[r2SCAN+rVV10 with HSE06 band edges] low-temperature germanium(IV) sulfide (Fdd2, No. 43), S_{i} center, defect formation energy minimized over growth conditions (remark: further charges may be stable; From another starting structure this defect rearranged the whole cell, so a lower form exists, its energies are upper limits, and its levels may be wrong): formation energy with Fermi level at valence band top (charge +2) = -0.69 eV, formation energy with Fermi level at valence band top (charge +1) = 0.14 eV, formation energy with Fermi level at valence band top (charge 0) = 0.98 eV
[r2SCAN with HSE06 band edges] zinc orthostannate (Cmmm, No. 65), H_{i} center, defect formation energy minimized over growth conditions: formation energy with Fermi level at valence band top (charge +1) = -2.19 eV, formation energy with Fermi level at valence band top (charge 0) = 0.28 eV